First-principles data

ordered Ta0.4Nb0.6N (Cm, No. 8) ((001)-plane biaxial strain: -1%) was studied in PBE, where its longest distance from Nb to its first shell of neighbours equals 2.254 Å and its strain normal to the (001) plane equals 0.624 %. Within LAK, Ge2SbAuO5 (P3m1, No. 156) (remark: doubtful: it includes the strain energy of another functional's geometry) is found to have a formation energy of -0.76 eV per atom. Within PBEsol, ordered Zr0.8Hf0.2O2 (R-3m, No. 166) ((0001)-plane biaxial strain: +1%) is found to have a volume of 10.9 Å³ per atom. Within PBEsol, klockmannite CuSe ([0001] axis strained uniaxially by +1%) is found to have a mean transverse strain of -0.132 %. Within PBE, an isolated sheet of ordered W0.25Mo0.75S2 (+1.5% uniaxial strain along the shortest lattice vector) is found to have a calculated band gap of 1.51 eV. Within PBE, L10 FeNi is found to have a density of states within about 0.2 eV of the Fermi level of 0.637 states/eV per atom, a mean Fermi velocity of 4.637 10⁵ m/s, a spin polarisation near the Fermi level of -46.50 % and a largest spin moment on one atom of 2.658 μB. When Fe0.5Ni0.5 (alloy, Fm-3m) is measured, the ordered moment is 2.54 μB (single crystal, for Fe, 300 K, disordered, neutron scattering). Within PBEsol, PdPtCoMn (Pmm2, No. 25) is found to have a magnetic moment of 0.00 μB per atom. Within r2SCAN, natrite (Na2CO3) ((001)-plane biaxial strain: -1.5%) is found to have an energy relative to the unstrained cell of 2.075 meV/atom and a mean in-plane stress, positive in tension of -2.025 GPa.